1. tungsten molybdenum selenide (W$_3$MoSe$_8$) (P$\bar{6}$m2, hexagonal), [11$\bar{2}$0] axis strained uniaxially by +3%: rev-vdW-DF2 c 26.01 Å, crystallographic density D$_x$ 8.450 g/cc, average nearest-neighbour interatomic distance 2.537 Å, shortest bond length from W to its first coordination sphere 2.538 Å, largest W–ligand distance in the first coordination shell 2.561 Å, mean transverse normal strain -0.594 %
2. VMoZn6 (P4/mmm), +0.8% biaxial strain in the (100) plane: DFT-PBEsol c 7.632 Å, crystallographic density D$_x$ 8.246 g/cc, average nearest-neighbour interatomic distance 2.653 Å, shortest bond length from V to its first coordination sphere 2.648 Å, largest V–ligand distance in the first coordination shell 2.670 Å, ε$_{zz}$ (z normal to the (100) plane) -0.734 %